Crystal, Space group, Case, Method, Remark, E_form [eV]
tetragonal hafnia, -, "Hfᵢ× defect, 24-atom simulation cell, Hf-rich chemical potentials", PBE, doubtful, 4.98
Ga₃AlN₄, #156, "Fᵢ× defect, 32-atom supercell, elemental reference states", PBE, -, 0.69
TiH, Fm-3m, "neutral Ti vacancy, 54-atom cell, H-rich", PBEsol, -, 0.86
BaPtSb, #187, "V_Pt× defect, 24-atom supercell, elemental reference states", LAK, doubtful: it includes the strain energy of another functional's geometry, 1.38
Mg₂AlIn, #10, "Al_Mg× defect (next to 4 Al, 2 In and 6 Mg), 32-atom supercell, elemental reference states", PBEsol, -, 0.26
WVS₄, -, "Vac_V× defect in a sheet, 36-atom supercell, elemental reference states", PBEsol, -, 6.49
HfPtSi, #62, "V_Hf× defect, 24-atom supercell, elemental reference states", r²SCAN, -, 3.56
molybdenum mononitride, #194, "Bᵢ× defect, 32-atom simulation cell, N-rich chemical potentials", MACE-MPA-0 (machine-learned potential), -, 4.80
Ge₃Si, #156, "V_Si× defect (site 2 of 2), 32-atom simulation cell, Ge-rich chemical potentials", revTPSS, doubtful: it includes the strain energy of another functional's geometry, 2.33
wurtzite magnesium telluride, -, "V_Te× defect, 36-atom simulation cell, Mg-rich chemical potentials", LAK, doubtful: it includes the strain energy of another functional's geometry, 2.06
ferroelectric orthorhombic zirconium dioxide, -, "V_Zr× defect, 24-atom simulation cell, O-rich chemical potentials", r²SCAN, doubtful: it includes the strain energy of another functional's geometry, 5.89
InGaPSb, #160, "P_Sb× defect, 28-atom supercell, elemental reference states", r2SCAN+SOC, doubtful: it includes the strain energy of another functional's geometry, -0.50
InGa₃As₄, #38, "V_As× defect (next to 2 Ga and 2 In), 32-atom supercell, elemental reference states", r2SCAN+D3(BJ), doubtful: it includes the strain energy of another functional's geometry, 2.60
potassium hexahydridoplatinate, #225, "V_H× defect, 36-atom supercell, elemental reference states", PBE, -, 1.35
Mg₂TiGeO₆, #146, "V_Mg× defect (site 2 of 2), 40-atom supercell, elemental reference states", r²SCAN, doubtful: it includes the strain energy of another functional's geometry, 9.51
Ge3SiO8, C2, "neutral O vacancy (site 1 of 4), 24-atom cell, from the pure elements", SCAN, doubtful: it includes the strain energy of another functional's geometry, 3.29
AgCuI₂, #156, "Cu_Ag× defect, 36-atom supercell, elemental reference states", PBEsol, -, 0.14
half-Heusler titanium cobalt antimonide, -, "V_Co× defect, 24-atom supercell, elemental reference states", r²SCAN, -, 2.13
Al₃V₃N₈, #6, "Vac_N× defect (site 8 of 8), 28-atom supercell, elemental reference states", LDA, doubtful: it includes the strain energy of another functional's geometry, 3.77
AlIn₃SbAs₃, #160, "As_In× defect, 32-atom supercell, elemental reference states", PBE, doubtful: it includes the strain energy of another functional's geometry, 1.31
HfWCN, P3m1, "neutral C-on-N antisite, 36-atom cell, from the pure elements", r²SCAN, -, 1.91
niobium monocarbide, #139, "V_C× defect, biaxially strained by -0.8% in the (001) plane, supercell of 32 atoms, niobium-rich", MACE-MPA-0 (machine-learned potential), -, -1.33
InAlO3, R32, "neutral In vacancy, 40-atom cell, from the pure elements", PBEsol, -, 7.35
InGa4AlN6, P3m1, "neutral Ga vacancy (site 1 of 4), 36-atom cell, from the pure elements", LDA, doubtful: it includes the strain energy of another functional's geometry, 7.67